RbKLaYO4 (P2/m) by SevenNet-0 (machine-learned potential) => isotropic shear modulus μ (Hill approximation) 35.70 GPa, VRH-averaged elastic modulus E 91.89 GPa, highest Γ-point phonon frequency of the simulation cell 461.1 1/cm, mixing enthalpy with respect to P2/m K₂LaYO₄ and P2/m Rb₂LaYO₄ -0.381 meV per atom, ν_VRH 0.287, speed of sound (longitudinal, polycrystalline) 5.025 km/s
LaAlSb2S6 (R3m) by PET-OMAD-S+D3(BJ) (machine-learned potential) => isotropic shear modulus μ (Hill approximation) 7.46 GPa, VRH-averaged elastic modulus E 21.25 GPa, elastic tensor component C11 70.11 GPa, elastic tensor component C12 66.15 GPa, elastic tensor component C13 26.36 GPa, elastic tensor component C33 59.52 GPa
Sc1 Ti5 (P6̄2m) by PET-MAD-S 1.6 (machine-learned potential) => isotropic shear modulus μ (Hill approximation) 24.01 GPa, VRH-averaged elastic modulus E 66.24 GPa, elastic tensor component C11 120.1 GPa, elastic tensor component C12 89.92 GPa, elastic tensor component C13 60.00 GPa, elastic tensor component C33 163.6 GPa
As2 Ga3 In1 Sb2 (R3m) by DFT (PBEsol) => isotropic shear modulus μ (Hill approximation) 30.18 GPa, VRH-averaged elastic modulus E 76.37 GPa, elastic tensor component C11 97.51 GPa, elastic tensor component C12 32.61 GPa, elastic tensor component C13 28.58 GPa, elastic tensor component C33 114.2 GPa
Ga1 In1 La1 Sn1 (Pmmm) by PET-OMAD-S (machine-learned potential) => isotropic shear modulus μ (Hill approximation) 28.17 GPa, VRH-averaged elastic modulus E 73.42 GPa, ν_VRH 0.303, speed of sound (longitudinal, polycrystalline) 3.639 km/s, polycrystalline transverse sound velocity 1.935 km/s, Debye characteristic temperature from elastic data 221.9 K
Bi1 Ca2 Mg2 P2 Sb1 Sr2 (Cm) by PET-MAD-S 1.6 (machine-learned potential) => isotropic shear modulus μ (Hill approximation) 25.23 GPa, VRH-averaged elastic modulus E 62.41 GPa, highest Γ-point phonon frequency of the simulation cell 305.2 1/cm, mixing enthalpy with respect to Cmc21 SrCaMgPSb and Cmc21 SrCaMgPBi 0.536 meV per atom, ν_VRH 0.237, speed of sound (longitudinal, polycrystalline) 4.274 km/s
Mg3Sc2Ru (P4/mmm) by MACE-MPA-0 (machine-learned potential) => isotropic shear modulus μ (Hill approximation) 29.83 GPa, VRH-averaged elastic modulus E 74.98 GPa, elastic tensor component C11 127.5 GPa, elastic tensor component C12 23.85 GPa, elastic tensor component C13 38.87 GPa, elastic tensor component C33 48.60 GPa
Ti3 W5 (P4̄m2) by PET-MAD-S 1.6 (machine-learned potential) => isotropic shear modulus μ (Hill approximation) 92.79 GPa, VRH-averaged elastic modulus E 241.8 GPa, elastic tensor component C11 399.9 GPa, elastic tensor component C12 99.65 GPa, elastic tensor component C13 120.8 GPa, elastic tensor component C33 357.5 GPa
Ga1 N4 Sc3 (Cmmm) by DFT (r2SCAN) => isotropic shear modulus μ (Hill approximation) 139.2 GPa, VRH-averaged elastic modulus E 343.1 GPa, ν_VRH 0.232, speed of sound (longitudinal, polycrystalline) 9.011 km/s, polycrystalline transverse sound velocity 5.324 km/s
Al1 Ga5 P1 Sb5 (P3m1) by DFT (PBEsol) => isotropic shear modulus μ (Hill approximation) 31.09 GPa, VRH-averaged elastic modulus E 78.46 GPa, elastic tensor component C11 98.90 GPa, elastic tensor component C12 37.51 GPa, elastic tensor component C13 24.97 GPa, elastic tensor component C33 121.5 GPa
Au1 Ba2 P1 (R3̄m) by DFT (PBEsol) => isotropic shear modulus μ (Hill approximation) 14.88 GPa, VRH-averaged elastic modulus E 38.29 GPa, elastic tensor component C11 52.97 GPa, elastic tensor component C12 17.57 GPa, elastic tensor component C13 24.14 GPa
Hf1 Pd1 Si1 (P6̄m2) by PET-OMAD-S (machine-learned potential) => isotropic shear modulus μ (Hill approximation) 71.36 GPa, VRH-averaged elastic modulus E 186.2 GPa, elastic tensor component C11 289.1 GPa, elastic tensor component C12 139.9 GPa, elastic tensor component C13 115.2 GPa, elastic tensor component C33 174.5 GPa